Computed values

Interstitial F next to interstitial O in diamond cubic Si [Fd-3m] (charge -1, Cs symmetry, local vibrational mode: the 2nd highest of 2) was studied in PBEsol at r²SCAN's lattice, where its harmonic vibrational frequency (64-site supercell, single k-point) equals 644 cm⁻¹.
Within r²SCAN+rVV10, the band of the O-H stretch of weakly hydrogen-bonded OH bonded to Si (5 modes per cell) on α-quartz SiO2(10-10) with 7.6 vicinal silanols per nm² (1.3 nm² surface cell) (remark: such values missed their lab check in r2SCAN+rVV10) is found to have an ω_harm (intensity-weighted mean) of 3628 cm⁻¹ and a vibrational wavenumber in the harmonic approximation with hydrogen exchanged for deuterium of 2644 cm⁻¹.